Computed values

crystal; symmetry; experiment; functional; result
Hg3In2Se6; P31m, #157; -; optB86b-vdW; "calculated density 6.68 g/cm³; signed distance to the hull of all other phases (positive above) 35 meV/atom"
ZrRu2Si2; I4/mmm, #139; -; DFT (PBE); "calculated density 7.38 g/cm³; signed distance to the hull of all other phases (positive above) 42 meV/atom; atomization energy per atom 6.54 eV/atom; Fermi-level density of states 0.39 per eV per atom"
Y2SiO4(CN2); P-1; -; r2SCAN+rVV10; "calculated density 4.28 g/cm³; signed distance to the hull of all other phases (positive above) 1 meV/atom; atomization energy per atom 6.86 eV/atom"
CaGa2SiO6; P-1, #2; -; DFT (r2SCAN); "calculated density 4.50 g/cm³; signed distance to the hull of all other phases (positive above) 12 meV/atom; atomization energy per atom 5.63 eV/atom"
Nb6PbSn; Pm-3, #200; -; DFT (r2SCAN); "calculated density 9.70 g/cm³; signed distance to the hull of all other phases (positive above) 12 meV/atom; atomization energy per atom 5.68 eV/atom; Fermi-level density of states 1.36 per eV per atom"
HfTi2Os3; P4/mmm, #123; -; DFT (r2SCAN); "calculated density 15.13 g/cm³; signed distance to the hull of all other phases (positive above) 29 meV/atom; atomization energy per atom 7.45 eV/atom; Fermi-level density of states 0.16 per eV per atom"
rhombohedral CuScO2; -; -; DFT (r2SCAN); "calculated density 4.59 g/cm³; signed distance to the hull of all other phases (positive above) 10 meV/atom; atomization energy per atom 5.99 eV/atom"
SmBiV2O8; I-4m2; -; DFT (r2SCAN); "calculated density 5.75 g/cm³; signed distance to the hull of all other phases (positive above) 1 meV/atom"
Li4CeGe2; R-3m, #166; -; r2SCAN+rVV10; "calculated density 4.06 g/cm³; signed distance to the hull of all other phases (positive above) 13 meV/atom; atomization energy per atom 3.22 eV/atom"
Mg2Co5SiB2; P4/mbm, #127; -; DFT (r2SCAN); "calculated density 6.42 g/cm³; signed distance to the hull of all other phases (positive above) -42 meV/atom; atomization energy per atom 4.69 eV/atom; Fermi-level density of states 0.22 per eV per atom"
RaNiS2; Cmcm; -; r2SCAN+rVV10; "calculated density 5.81 g/cm³; atomization energy per atom 4.56 eV/atom"
MnS; P63/mmc, #194; "MnS (Fm-3m): cohesive energy 185 kcal/mol (six-coordinate structure); MnS (alabandite, cubic, Fm-3m): density 4.054 g/cm³ (298 K)"; r2SCAN+rVV10; "calculated density 4.27 g/cm³; signed distance to the hull of all other phases (positive above) 9 meV/atom; atomization energy per atom 4.37 eV/atom"